Calculated properties

Within r2SCAN, Cs2TiI6 [Fm-3m] (temperature: 600, doping: 21) is found to have an n-type Fermi surface complexity factor N_v*K* (10²¹ cm⁻³, 600 K) of 0.6, an n-type power factor anisotropy at 600 K (best-axis peak over worst-axis value at the same doping) of 1.0, a N_v*K* (p = 10²¹ cm⁻³, T = 600 K) of 3.1 and a p-type power factor anisotropy at 600 K (best-axis peak over worst-axis value at the same doping) of 1.0.